First-principles data

formula	space group	theory	single-axis rms displacement u_rms (Ba, 0 K) [Å]	single-axis rms displacement u_rms (O, 0 K) [Å]	single-axis rms displacement u_rms (Cl, 0 K) [Å]
barium oxide chloride (Ba4OCl6)	#186	r²SCAN+rVV10	0.042	0.062	0.063